Computed values

With r²SCAN+rVV10, we obtain for an isolated Mn adatom on Ta(110) under 1.5% biaxial compressive strain a distance to the nearest Ta atom (at the easiest hop's saddle) of 2.66 Å, a height above the clean surface's outermost atom (at the easiest hop's saddle) of 2.17 Å, a Bader charge (at the easiest hop's saddle) of 0.10 e and a magnitude of its Hirshfeld spin moment (at the easiest hop's saddle) of 4.48 μB.